With PBE+U, we obtain for Li4AgFeO4 in Aea2 a largest spin moment on one atom of 4.190 μB.